Simulation summary

Compound  Space group  Case  Functional  Remark  Electron-phonon mass enhancement parameter λ  Electron mean free path at room temperature [nm]
rock salt hafnium(III) nitride  Fm-3m  -  r2SCAN  -  0.956  4.349
orthorhombic NbZr₃C₄  Pmmm  with the lattice vectors of NbTi₃C₄  PBEsol  -  0.363  12.80
YNiAl2  Cmcm  -  PBEsol  -  0.258  8.306
monoclinic Ti₄Mo  C2/m  -  r2SCAN  doubtful  0.964  1.379